CsPbIBr2 (cesium lead iodide dibromide) (Pmn21, orthorhombic) by HSE12s (remark: doubtful: it includes the strain energy of another functional's geometry) => mixing enthalpy with respect to Pnma CsPbBr3 and Pnma CsPbI3 9.476 meV/atom